DFT results

1. 2H-gold, substitutional zinc, 1 out of 36: GGA-PBEsol (remark: doubtful) substitutional energy -0.69 eV
2. LaCoNi [P-6m2], zinc incorporated on the cobalt sublattice, 1 out of 8: GGA-PBEsol substitutional energy -0.43 eV
3. Heusler MnCo2Si [Fm-3m], germanium incorporated on the manganese sublattice, 1 out of 8: r²SCAN substitutional energy 1.29 eV
4. Cd3ZnSSe3 [Amm2], antimony incorporated on the zinc sublattice, 1 out of 4: r²SCAN substitutional energy 3.07 eV